First-principles data

Within binary-encounter-Bethe (BEB) theory on Hartree-Fock orbitals with an ωB97M-V threshold, gaseous Ni(MeCp)H (name: hydrido(methylcyclopentadienyl)nickel) (remark: not checked against measurements; its ionization threshold is unsure; Hartree-Fock's electronic state may differ from DFT's) is found to have a σ_ion (total, electron impact, 70 eV) of 15.9 Å², a σ_ion (total, electron impact, 100 eV) of 15.7 Å², a σ_ion (total, electron impact, 200 eV) of 12.8 Å², a σ_ion (total, electron impact, 500 eV) of 7.86 Å² and a σ_ion (total, electron impact, 1000 eV) of 4.88 Å².
Within binary-encounter-Bethe (BEB) theory on Hartree-Fock orbitals with an ωB97M-V threshold, gaseous (SiMe2OMe)2O (name: 1,3-dimethoxytetramethyldisiloxane) (remark: not checked against measurements) is found to have a σ_ion (total, electron impact, 70 eV) of 26.0 Å², a σ_ion (total, electron impact, 100 eV) of 25.7 Å², a σ_ion (total, electron impact, 200 eV) of 20.8 Å², a σ_ion (total, electron impact, 500 eV) of 12.4 Å² and a σ_ion (total, electron impact, 1000 eV) of 7.54 Å².
gaseous GaMe2(NCO) (name: (isocyanato)dimethylgallium) was studied in binary-encounter-Bethe (BEB) theory on Hartree-Fock orbitals with an ωB97M-V threshold (remark: not checked against measurements), where its σ_ion (total, electron impact, 70 eV) equals 12.4 Å², its σ_ion (total, electron impact, 100 eV) equals 12.4 Å², its σ_ion (total, electron impact, 200 eV) equals 10.3 Å², its σ_ion (total, electron impact, 500 eV) equals 6.37 Å² and its σ_ion (total, electron impact, 1000 eV) equals 3.99 Å².
Within binary-encounter-Bethe (BEB) theory on Hartree-Fock orbitals with an ωB97M-V threshold, gaseous ZnH(vinyl) (name: hydrido(vinyl)zinc) (remark: not checked against measurements) is found to have a σ_ion (total, electron impact, 70 eV) of 8.05 Å², a σ_ion (total, electron impact, 100 eV) of 7.88 Å², a σ_ion (total, electron impact, 200 eV) of 6.48 Å², a σ_ion (total, electron impact, 500 eV) of 4.07 Å² and a σ_ion (total, electron impact, 1000 eV) of 2.58 Å².
Within binary-encounter-Bethe (BEB) theory on Hartree-Fock orbitals with an ωB97M-V threshold, gaseous SnMe(NMe2) (name: (dimethylamido)(methyl)tin) (remark: not checked against measurements) is found to have a σ_ion (total, electron impact, 70 eV) of 15.2 Å², a σ_ion (total, electron impact, 100 eV) of 14.5 Å², a σ_ion (total, electron impact, 200 eV) of 11.2 Å², a σ_ion (total, electron impact, 500 eV) of 6.40 Å² and a σ_ion (total, electron impact, 1000 eV) of 3.84 Å².
gaseous Ga(CH2Ph)Cl2 (name: (benzyl)dichlorogallium) was studied in binary-encounter-Bethe (BEB) theory on Hartree-Fock orbitals with an ωB97M-V threshold (remark: not checked against measurements), where its σ_ion (total, electron impact, 70 eV) equals 23.1 Å², its σ_ion (total, electron impact, 100 eV) equals 22.5 Å², its σ_ion (total, electron impact, 200 eV) equals 17.9 Å², its σ_ion (total, electron impact, 500 eV) equals 10.6 Å² and its σ_ion (total, electron impact, 1000 eV) equals 6.52 Å².
gaseous BH2(NMe2) (name: (dimethylamino)borane) was studied in binary-encounter-Bethe (BEB) theory on Hartree-Fock orbitals with an ωB97M-V threshold (remark: not checked against measurements), where its σ_ion (total, electron impact, 70 eV) equals 9.99 Å², its σ_ion (total, electron impact, 100 eV) equals 9.77 Å², its σ_ion (total, electron impact, 200 eV) equals 7.76 Å², its σ_ion (total, electron impact, 500 eV) equals 4.55 Å² and its σ_ion (total, electron impact, 1000 eV) equals 2.76 Å².
gaseous InH3(PH3) (name: trihydrido(phosphine)indium) was studied in binary-encounter-Bethe (BEB) theory on Hartree-Fock orbitals with an ωB97M-V threshold (remark: not checked against measurements), where its σ_ion (total, electron impact, 70 eV) equals 10.2 Å², its σ_ion (total, electron impact, 100 eV) equals 9.66 Å², its σ_ion (total, electron impact, 200 eV) equals 7.50 Å², its σ_ion (total, electron impact, 500 eV) equals 4.41 Å² and its σ_ion (total, electron impact, 1000 eV) equals 2.69 Å².